DFT results

Crystal  Symmetry  Method  Result
GeHf$_3$N  Cmcm  r²SCAN  density 12.82 g/cm³; energy above competing phases -19 meV/atom; cohesive energy 6.77 eV/atom; states at Fermi level 0.40 per eV per atom
Ni6Al2O9  P-31m  r2SCAN+U  density 5.84 g/cm³; energy above competing phases 63 meV/atom
hafnium zirconium aluminum carbide (HfZr$_2$Al$_{12}$C$_{12}$)  P3m1  r²SCAN  density 4.32 g/cm³; energy above competing phases 70 meV/atom; cohesive energy 5.98 eV/atom; states at Fermi level 0.16 per eV per atom
hafnium tin carbide (Hf$_6$Sn$_3$C$_4$)  P6$_3$/mmc  r²SCAN  density 11.46 g/cm³; energy above competing phases 44 meV/atom; cohesive energy 6.86 eV/atom; states at Fermi level 0.25 per eV per atom
yttrium beryllium silicide (Y$_2$Be$_3$Si$_5$)  P$\bar{3}$m1  r²SCAN  density 3.32 g/cm³; energy above competing phases 204 meV/atom; cohesive energy 4.55 eV/atom; states at Fermi level 0.15 per eV per atom
Cs-Sc-Ir-Sn compound CsSc$_3$Ir$_2$Sn  I4/mmm  r²SCAN  density 5.98 g/cm³; energy above competing phases 105 meV/atom; cohesive energy 5.08 eV/atom; states at Fermi level 0.37 per eV per atom
Ni4Si7P  P-43m  r²SCAN  density 4.87 g/cm³; energy above competing phases 78 meV/atom; cohesive energy 4.85 eV/atom; states at Fermi level 0.30 per eV per atom
palladium selenide (Pd$_2$Se)  I4/mmm  r²SCAN  density 7.81 g/cm³; cohesive energy 3.59 eV/atom; states at Fermi level 0.65 per eV per atom